magnesium selenide (MgSe) (No. 87) | r2SCAN+rVV10 | volume: 21.1 Å³/atom
scandium hafnium niobium carbide (Sc2Hf5Nb3C10) (No. 166) | r²SCAN | volume: 12.1 Å³/atom